formula  case  method  remark  net Ir growth per cycle (400 °C) [atoms/nm²]
Ir(EtCp)(COD)/O₃ thermal ALD process for Ir on Ir(211)  doses: 10 Pa for 2 s then 100 Pa for 10 s, with 5 s purges, cod: 1,5-cyclooctadiene  a mean-field microkinetic model on r2SCAN+rVV10//rev-vdW-DF2 (worse than guessing on published processes)  this model missed its lab check; every site acts as a step edge in the model; the precursor already loosens a ligand as it lands; the model has no sink for the precursor's carbon, so any that stays limits growth; crowding rests on a rough rule; saturation is unsure, as dense layers rebuild the surface; self-limited growth  1.4